compound	space group	system	method	remark	result
the aqueous cleavage of the Si-C bond of Si(OH)3-C2H5 (a cluster model of a low-k film, as made or after a plasma) by water	-	3 further explicit waters, in pure water, dissociative path	r2SCAN-D4/SMD//B3LYP-D4	this method missed its lab check; the change with temperature is unreliable	log10 of the pseudo-first-order Eyring rate constant per bond in s⁻¹ at 80 °C in pure water -14.9; log10 of the pseudo-first-order Eyring rate constant per bond in s⁻¹ at 160 °C in pure water -11.4
SrAu5	P6/mmm, hexagonal	relaxed using the r2SCAN functional	DFT-r2SCAN	-	areal ballistic conductance for transport normal to the (0001) plane 0.713 ×10¹⁵ S/m²; areal ballistic conductance for transport normal to the (10-10) plane 0.470 ×10¹⁵ S/m²; areal ballistic conductance for transport normal to the (11-20) plane 0.487 ×10¹⁵ S/m²; areal ballistic conductance for transport normal to the (10-11) plane 0.654 ×10¹⁵ S/m²
an O vacancy near the interface of amorphous HfO2 on amorphous In3GaZn2O8	-	2.0 Å into the amorphous HfO2 from interface 1, at a site bonded to 2 Hf + 1 Zn	DFT-HSE06	one site in one model; one charge is only metastable; the carrier is trapped on other atoms nearby; not converged with the cell's size; a lower structure may be missing; this method missed its lab check	E(+2/+1) − E_V, with E_V of amorphous In3GaZn2O8 2.99 eV; E_c − E(+2/+1), amorphous In3GaZn2O8 -0.73 eV; E(+2/+1) − E_V, with E_V of amorphous HfO2 3.43 eV; E_c − E(+2/+1), amorphous HfO2 2.13 eV
α-cristobalite SiO2(101) with 4.9 single silanols per nm²	-	reaction O-Hf(NEtMe)3* + H2O + H2O → O-Hf(NEtMe)2(OH)* + HNEtMe + H2O (co-reactant's ligand exchange; following O-H* + Hf(NEtMe)4 → O-Hf(NEtMe)3* + HNEtMe; the grafted Hf is bonded to one O and one OH of the surface), 1.63 nm² cell	ωB97M-V//r2SCAN+rVV10	r2SCAN+rVV10 missed its lab check on barriers	ΔE‡ (from the adsorbed state) 0.53 eV; apparent activation energy (TS relative to the separated reactants) -0.68 eV; activation energy of the reverse reaction starting from the adsorbed products 0.80 eV; effective energy barrier including the desorption step (largest climb from any state to any later state) 1.11 eV